Simulation summary

We ran r2SCAN on a Ta dopant on an Al site in ordered Ga0.875Al0.125As in F-43m (alloy with an ordered atomic arrangement) and found that its distance from the Ta atom to its nearest neighbour, As (charge +1) is 2.51 Å, its displacement of the Ta atom from the lattice site (charge +1) is 0.04 Å, its distance from the Ta atom to its nearest neighbour, As (charge 0) is 2.52 Å and its displacement of the Ta atom from the lattice site (charge 0) is 0.02 Å.